L10 PtZn (#123) by GGA-PBEsol -> phonon-limited resistivity at 300 K along the best direction, with spin-orbit coupling 2.84 μΩ cm, ratio of the highest to the lowest resistivity by direction, with spin-orbit coupling 1.43, phonon-limited resistivity at 77 K by Ziman's formula, with spin-orbit coupling 0.68 μΩ cm, rise of the phonon-limited resistivity with temperature at 300 K, with spin-orbit coupling 0.35 % per K, Drude lifetime of the electrons at 300 K, with spin-orbit coupling 27.4 fs, plasma energy in PBEsol, with spin-orbit coupling 7.10 eV